Computed values

crystal & system & functional & remark & potential energy (relative to the slab at rest and the projectile far away) [eV] \\
\hline
bare anatase TiO2(101) & one impact of a neutral 25 eV Ar atom, incident along the normal, aimed at a point 0.1 Å from the highest Ti atom, on a line that passes 1.58 Å from O at the top and 0.10 Å from Ti 0.9 Å below the top, slab at 0 K, at the moment of the greatest force on the projectile & RPBE on r2SCAN geometries & not checked against measurements; one trajectory, not a mean & 16.26 \\
H-saturated Si(111) (one H per top Si) after 7.8 nm⁻² of exchange, F replacing H & one impact of a neutral 25 eV Ar atom, perpendicular incidence, target point 0.1 Å from the highest Si, line 0.10 Å from F lying 1.6 Å above the top and 0.10 Å from Si lying at the top, substrate at 0 K, snapshot at the projectile's force maximum & r2SCAN & not checked against measurements; one trajectory, not a mean & 12.26 \\
initially bare TiN(100), after adding 8.4 Cl per nm² & one impact of a neutral 25 eV Ar atom, θ = 0°, impact point 0.1 Å from the topmost atom, Cl, trajectory 0.10 Å from Cl sitting 2.2 Å above the top and 0.10 Å from top-level Ti, T = 0 K, at the instant of maximum force on the projectile & RPBE on r2SCAN geometries & not checked against measurements; one trajectory, not a mean & 13.85 \\
hydroxylated m-HfO$_2$($\bar{1}$11) (2.3 terminal + 2.3 bridging OH nm⁻²) after 4.6 nm⁻² OH → F exchanges & one impact of a neutral 25 eV Ar atom, polar angle 0°, aim 0.1 Å from highest Hf, trajectory clearing F at 0.6 Å above the top by 1.88 Å and Hf at 0.4 Å below the top by 0.10 Å, T$_{slab}$ = 0 K, at F$_{max}$ on the projectile & PBEsol on r2SCAN geometries & not checked against measurements; one trajectory, not a mean & 20.00 \\
bare Cu(111) & one impact of a neutral 50 eV Ar atom, incident at 55° from the normal, on a line that passes 1.03 Å from Cu at the top and 1.82 Å from Cu at the top, slab at 0 K, at the moment of the greatest force on the projectile & r2SCAN & not checked against measurements; one trajectory, not a mean & 13.63 \\
clean β-Si$_3$N$_4$ (0001) surface after reconstruction & one impact of a neutral 25 eV H atom, incidence along the surface normal, lateral distance 1.78 Å to the N atom 0.8 Å below the top and 0.46 Å to the Si atom 1.9 Å below the top, slab temperature 0 K, at peak projectile force & HSE06 on r2SCAN geometries & not checked against measurements; one trajectory, not a mean & 16.81 \\
bare Ru(0001) & one impact of a neutral 50 eV Ar atom, incident along the normal, on a line that passes 0.77 Å from Ru at the top and 1.30 Å from Ru 2.0 Å below the top, slab at 0 K, at the moment of the greatest force on the projectile & r2SCAN & not checked against measurements; one trajectory, not a mean & 27.86 \\
bare MgO(100) & one impact of a neutral 25 eV Ar atom, incident along the normal, on a line that passes 1.09 Å from O at the top and 1.11 Å from Mg at the top, slab at 0 K, at the moment of the greatest force on the projectile & r2SCAN & not checked against measurements; one trajectory, not a mean & 11.45 \\
α-quartz SiO$_2$(0001) bearing 9.7 nm⁻² geminal silanols, OH-to-F exchanged at 9.7 nm⁻² & one impact of a neutral 25 eV Ar atom, incident at 0° to the surface normal, trajectory 1.19 Å from F (height 1.3 Å above the top) and 1.39 Å from a top-level Si, 0 K slab, snapshot at peak projectile force & RPBE on r2SCAN geometries & not checked against measurements; one trajectory, not a mean & 5.47 \\